rev-vdW-DF2 predicts that CoCrS₂Br₂ in Pmm2, No. 25 has a formation energy of -0.72 eV/atom.
DFT-PBE predicts that Ga₄BiSb₃ in I4mm, No. 107 (remark: doubtful) has a volume of 26.6 Å³/atom.
DFT-PBE predicts that ZnS (zinc monosulfide) in R3m, No. 160 has a lattice constant a of 3.847 Å and a lattice constant c of 37.77 Å. As measured, it has a = 3.82, c = 37.44 Å (12R, hexagonal axes).
DFT-PBE predicts that the (1 1 0) TiNbGe₄ surface in F222, No. 22 (thickness t = 4.4 Å) has a work function of 4.42 eV.
DFT-PBE gives Ti₃NiO₆ in R3, No. 146 a bulk modulus of 191 GPa.
TPSS predicts that AlIn2NP2 in Pm (remark: doubtful: it includes the strain energy of another functional's geometry) has a formation energy of -0.21 eV/atom.
PET-OMAD-S (machine-learned potential) gives PbSiGe₂ in Cm, No. 8 a formation energy of 0.19 eV/atom.
rSCAN predicts that cubic caesium lead chloride has an electron effective mass of 0.28 m_e.
DFT (LDA) predicts that the Hᵢ (q = 0) defect in ordered In₀.₂₅Ga₀.₇₅N in P3m1, No. 156 (pure-element reservoirs, 32-atom supercell) (remark: doubtful: it includes the strain energy of another functional's geometry) has a formation energy of 1.18 eV.
DFT-PBEsol predicts that the (11-20) surface of In3PAsSb in P3m1 (8.7 Å film) has a mean distance to the nearest neighbour of 2.611 Å, a distance between the film's outermost nuclei of 7.687 Å and a shortest distance between two atoms of 2.516 Å.
DFT-r2SCAN predicts that the (11-20) surface of Na2MnN2 in P-3m1 (8.9 Å film) (remark: doubtful) has a work function of 2.00 eV.
PET-MAD-S 1.6+D3(BJ) (machine-learned potential) gives a 2D sheet of In₃TeSeS in Cm, No. 8 (layer number N = 1) a formation energy of -0.55 eV/atom.
PBE+D3(BJ) gives ordered Zr₀.₅Ti₀.₅Se₂ in P2/m, No. 10 (ε_biaxial = +2.4%, strain plane (100)) a lattice constant a of 5.855 Å, a lattice constant b of 3.700 Å and a lattice constant c of 6.415 Å.
DFT-PBEsol predicts that HfSe in P-6m2, No. 187 has a density of states within about 0.2 eV of the Fermi level of 0.095 states/eV per atom.
r2SCAN+rVV10 gives a neutral Al vacancy (next to 8 Al, 2 Mo and 2 Ti) in TiMoAl6 in C2/m (24-atom cell, from the pure elements) a formation energy of 1.98 eV.
DFT-r2SCAN predicts that Al2SbBi in I-42d has a calculated band gap of 0.80 eV.
DFT-PBEsol predicts that ordered Cd₀.₅Zn₀.₅O in P3m1, No. 156 has a lattice constant a of 3.385 Å and a lattice constant c of 16.87 Å.
DFT (LDA) predicts that the (1 1 0) surface of ZnTe (zinc telluride) in F-43m, No. 216 (thickness t = 4.2 Å) has a surface energy of 0.37 J/m2. In the lab, the (110) surface of ZnTe (F-43m) shows a surface energy of 0.56 J/m² ((110) face, fracture energy, fracture experiments).
DFT-PBE predicts that the (10-10) TiVC₂ surface in R-3m, No. 166 (thickness t = 5.2 Å) has a mean distance to the nearest neighbour of 1.935 Å, a distance between the film's outermost nuclei of 4.177 Å and a shortest distance between two atoms of 1.845 Å.
BLYP predicts that PtCoNi₆ in P4/mmm, No. 123 has a magnetic moment of 0.72 μB/atom.
PET-OMat-S (machine-learned potential) gives Ni₃C (trinickel carbide) in R-3c, No. 167 a volume of 9.8 Å³/atom.
PBE+D3(BJ) predicts that a 2D sheet of ordered InTe₀.₅Se₀.₅ in R3m, No. 160 (layer number N = 1) (remark: doubtful) has an electron affinity of 4.16 eV.
DFT-PBE predicts that the (1 1 0) YScN₂ surface in P4/mmm, No. 123 (thickness t = 4.7 Å) has a surface energy of 0.90 J/m2.
DFT-PBE gives the V_{Sb} (q = 0) defect (next to 1 Cd and 3 Sn) in CdSnSb₂ in R3m, No. 160 (28 atoms/cell) a density of states within about 0.4 eV of the Fermi level of 0.340 states/eV per atom.
DFT-r2SCAN predicts that the La_{Fe} (q = 0) defect in filled skutterudite LaFe₄P₁₂ (pure-element reservoirs, 34-atom supercell) (remark: doubtful: it includes the strain energy of another functional's geometry) has a formation energy of 4.77 eV.
DFT-PBE gives the (1 0 0) NiFe surface in C2/m, No. 12 (thickness t = 16.4 Å) a calculated band gap of 0.00 eV.
DFT (LDA) predicts that In3Al2P4As in Cm has a calculated widest gap near the Fermi level of 0.954 eV and a calculated gap between filled and empty levels of 0.954 eV.
DFT-PBEsol predicts that Cr substituting for Ni in NiCo2S4 in I41/amd (1 in 4) has a density of states within about 0.4 eV of the Fermi level of 0.525 states/eV per atom, a spin polarisation near the Fermi level of 9.87 %, a net spin moment of the cell of 2.195 μB and a largest spin moment on one atom of 2.018 μB.
DFT-PBE gives the (010) surface of InGaAlP3 in Cm (4.0 Å film) a surface energy of 0.56 J/m2.
HSE06@PBE predicts that the (0 0 1) ordered Ge₀.₅Si₀.₅O₂ surface in P2₁, No. 4 (thickness t = 7.0 Å) has an electron affinity of 4.62 eV.
r2SCAN+SOC predicts that the V_{Nb} (q = 0) defect (site 1 of 2) in ordered Ta₀.₄Nb₀.₆N in P-6m2, No. 187 (pure-element reservoirs, 40-atom supercell) (remark: doubtful: it includes the strain energy of another functional's geometry) has a formation energy of 3.98 eV.
DFT-PBE gives ScInN2 in R-3m a lowest optical phonon at the zone centre (negative if imaginary) of 124.3 cm⁻¹.